Simulation summary

According to PBE+D3(BJ), hexagonal CdGeAs₄P₂ (P-6m2) has a mean density of states in a window of roughly ±0.2 eV centred on EF of 0.335 states/eV per atom.
According to DFT-PBE, HfZrCN (P4/mmm) (at 1.5 GPa) has a V/N of 12.3 A^3/atom.